Computed values

| crystal | space group | method | remark | bulk elastic modulus [GPa] |
|---|---|---|---|---|
| AlGeSe | C2/m | r2SCAN+D3(BJ) | - | 37 |
| CaPt$_3$Al$_2$ | P6/mmm | PBEsol | - | 149 |
| TlCdAsBr6 | P312 | SevenNet-l3i5 (machine-learned potential) | - | 12 |
| WNiAl | Cmmm | PET-OMat-S (machine-learned potential) | doubtful: it relaxed to a cell whose proportions differ from the given one's by over 8% | 197 |
| Cs$_2$HgBr | Cmcm | PET-MAD-S 1.6 (machine-learned potential) | - | 8 |
| Au$_3$In$_5$Sn | Imm2 | PBEsol | - | 71 |
| Y5IrRhO12 | C2 | PBEsol | - | 161 |
| SrInN | P4/nmm | PET-MAD-S 1.6 (machine-learned potential) | - | 63 |
| Hf$_5$Te$_4$Se$_4$ | C2/m | MACE-MPA-0 (machine-learned potential) | - | 50 |
| Al2SeS2 | Cc | PET-MAD-S 1.6 (machine-learned potential) | - | 35 |
| Fr$_3$Cu$_3$Sb$_2$ | R-3m | HSE06 | - | 16 |
| PtPS | P2$_1$3 | PET-OMat-S (machine-learned potential) | - | 120 |